Computed values

r2SCAN meta-GGA gives KTaN2 in I-42d a V/N of 18.3 Å³/atom.
HSE06 hybrid DFT gives Rh8ScSn15 in Imm2 a DOS within ~0.4 eV of EF of 0.305 states/eV per atom.
r2SCAN meta-GGA gives Bi substituting for Ge (next to 5 Ge, 2 Nb and 3 Ta) in TaNb2Ge6 in C222 (4.17% Bi) a DOS within ~0.4 eV of EF of 0.332 states/eV per atom.
r2SCAN meta-GGA gives neutral titanium on the molybdenum site (site 2 of 2) in TiMo3Te8 in Cm (24-atom cell, from the pure elements) (remark: doubtful: it includes the strain energy of another functional's geometry) a formation enthalpy of -1.13 eV.